DFT results

| Crystal | Space group | Case | Method | Remark | Result |
|---|---|---|---|---|---|
| α-cristobalite SiO2(101) with 4.9 single silanols per nm² | - | band of the bend of CH bonded to two C and Ru (mixed with the C-C stretch of CH bonded to two C and Ru; the 4th highest in wavenumber of 5 such; 2 modes per cell) at the reacting site before the step O-Ru(C5H5)* + HCOOH → O-Ru(O2CH)* + CpH (earlier: RuCp2 binds at O-H and loses Cp as CpH), 1.6 nm² cell | PBEsol | such values missed their lab check in r2SCAN+rVV10 | intensity-weighted average harmonic wavenumber 972 cm⁻¹ |
| indium phosphide | - | pair made of a phosphorus-on-indium antisite defect and a phosphorus-on-indium antisite defect, charge +2, Cs symmetry, local vibrational mode: the 3rd highest of 12 found about its light atoms | r2SCAN | the defect has a further local mode, which wasn't calculated; further local modes may be missing; may depend on the cell's size and k-points | ω_harm 380 cm⁻¹ |
| GaN(101̄0) passivated with one NH₂ group on every outermost Ga and one H atom on every outermost N | - | band of the wag of NH2 bonded to Ga (mixed with the Ga-N stretch of NH2 bonded to Ga; the lower in wavenumber of 2 such; one mode per cell) at the reacting site after the step N-H* + HfCl4 → N-HfCl3* + HCl, computational cell 1.0 nm² in area | PBEsol | the product may have lower forms; less sure, as it couples to atoms that were held | harmonic vibrational wavenumber ν̃ 579 cm⁻¹ |
| amorphous InGaZnO₄ surface with 6.9 OH groups per nm² | - | gain peak (mostly the antisymmetric Si-H stretch of SiH2 bonded to two O) in the infrared difference spectrum (after less before, reacting groups only, field normal to the surface, 20 cm-1 line width) of the step O-SiH3* + H2O → O-SiH2(OH)* + H2 (earlier: SiH3(NiPr2) binds at O-H and loses NiPr2 as HNiPr2), computational cell 1.2 nm² in area | r2SCAN+rVV10 | such values missed their lab check in r2SCAN+rVV10; one small patch, and a learned potential made the glass; the product may have lower forms | harmonic vibrational wavenumber ν̃ 2117 cm⁻¹ |
| rutile tin dioxide | #136 | pair made of gallium on the tin site and an interstitial hydrogen atom, charge 0, Cs symmetry, local vibrational mode: the 3rd highest of 4, a bend or wag of H across its bond to O | PBEsol at r2SCAN's lattice | - | ω_harm 883 cm⁻¹ |
| Ge(100)-(2×1), with one SH and one H on each dimer, and every SH on the same side of the row | - | band of the S-H stretch of weakly hydrogen-bonded SH bonded to Ge (mixed with the S-H stretch of SH bonded to Ge; one mode per cell) at the reacting site before the step S-H* + Hf(NMe2)4 → S-Hf(NMe2)3* + HNMe2, 1.3 nm² cell | rev-vdW-DF2 | - | harmonic vibrational wavenumber ν̃ 2516 cm⁻¹ |
| ferroelectric orthorhombic hafnia | - | pair made of tantalum on the hafnium site and an interstitial hydrogen atom, charge -3, C1 symmetry, local vibrational mode: the highest of 3 | RPBE at r2SCAN's lattice | - | ω_harm 1912 cm⁻¹ |
| bare ruthenium (0001) substrate | - | band of the C-H stretch of CH bonded to two C and Ru (7 modes per cell) at the reacting site after the step RuCp2 → C10H9Ru* + H* (RuCp2 dissociates at a C-H bond of a ring), computational cell 1.0 nm² in area | r2SCAN+rVV10 | such values missed their lab check in r2SCAN+rVV10; the product may have lower forms | intensity-weighted average harmonic wavenumber 3227 cm⁻¹; anharmonic wavenumber estimated from a Morse potential 3101 cm⁻¹; ω_harm (D in place of H) 2398 cm⁻¹ |
| bare molybdenum (110) substrate | - | band of the C-H stretch of CH3 bonded to three Mo (the highest in wavenumber of 3 such; one mode per cell) at the reacting site after the step InMe3 → InMe2* + Me*, computational cell 1.1 nm² in area | rev-vdW-DF2 | such values missed their lab check in r2SCAN+rVV10; the product may have lower forms | harmonic vibrational wavenumber ν̃ 2791 cm⁻¹ |
| fluorite calcium fluoride | - | pair made of a calcium vacancy defect and an interstitial hydrogen atom, charge -1, C2v symmetry, local vibrational mode: the highest of 4, a bend or wag of H across its bonds to F and F | PBEsol at r2SCAN's lattice | - | harmonic vibrational frequency (72-site supercell, single k-point) 1373 cm⁻¹ |
| β-phase Si₃N₄ (101̄0) surface with areal densities of 4.5 NH₂/nm² and 4.5 NH/nm² | - | band of the wag of NH2 bonded to Hf and Si (mixed with the twist of NH2 bonded to Hf and Si; one mode per cell) at the reacting site after the step N-H* + HfCl4 → N-HfCl3* + HCl, computational cell 1.3 nm² in area | r2SCAN+rVV10 | such values missed their lab check in r2SCAN+rVV10; the product may have lower forms | harmonic vibrational wavenumber ν̃ 979 cm⁻¹; ω_harm (D in place of H) 772 cm⁻¹ |
| gallium arsenide | - | pair made of boron on the gallium site and an arsenic vacancy defect, charge +1, Cs symmetry, local vibrational mode: the 2nd highest of 3 | HSE06 at r2SCAN's lattice | - | harmonic vibrational frequency (64-site supercell, single k-point) 617 cm⁻¹ |
| aluminum arsenide | - | pair made of beryllium on the aluminum site and tellurium on the arsenic site, charge 0, C3v symmetry, local vibrational mode: the only one, 2-fold degenerate | HSE06 at r2SCAN's lattice | - | harmonic vibrational frequency (64-site supercell, single k-point) 514 cm⁻¹ |
| otherwise Cl-covered Si(001)-2×1 | - | band of the antisymmetric Si-Cl stretch of Cl bonded to Si (one mode per cell) at the reacting site after the step SiHCl3(g) → SiHCl2* + Cl* (at the two atoms of one dimer (bare Si and bare Si)), 2.4 nm² cell | PBEsol | the product may have lower forms | harmonic vibrational wavenumber ν̃ 574 cm⁻¹ |
| quartz-type germania | - | pair made of hafnium on the germanium site and silicon on the germanium site, charge 0, C1 symmetry, local vibrational mode: the 2nd highest of 9, mainly a stretch of O-Si | HSE06 at r2SCAN's lattice | its lab check passed, but had no case like this; may lie within the host's longitudinal optical band | ω_harm 1043 cm⁻¹ |
| bare Cu(110) | - | band of the symmetric Si-C stretch of CH3 bonded to Si (one mode per cell) at the reacting site after the step SiMe3(NMe2) → SiMe3* + NMe2*, 1.1 nm² cell | PBEsol | such values missed their lab check in r2SCAN+rVV10; the product may have lower forms | harmonic vibrational wavenumber ν̃ 601 cm⁻¹ |